First-principles data

## InGaAsSb (Pmm2, orthorhombic), -3% uniaxial strain along [100]
r²SCAN results
lattice constant a: 4.181 Å
lattice constant b: 4.337 Å
lattice constant c: 12.46 Å
density: 5.606 g/cm³
mean distance to the nearest neighbour: 2.604 Å
shortest distance from Ga to its first shell of neighbours: 2.494 Å

## CaGeN (P4/nmm), +1% uniaxial strain along [001]
r²SCAN results
lattice constant a: 3.637 Å
lattice constant c: 7.241 Å
density: 4.393 g/cm³
mean distance to the nearest neighbour: 2.027 Å
shortest distance from N to its first shell of neighbours: 1.840 Å
longest distance from N to its first shell of neighbours: 1.840 Å